Computed values

* gas-phase dissociative ionization e⁻ + TeCl(NEtMe) → Te(NEtMe)⁺ + Cl + 2 e⁻: r²SCAN-D4//ωB97X-D3(BJ) (remark: not checked against measurements; a ground state's spin is unsure) thermochemical threshold at 0 K 10.04 eV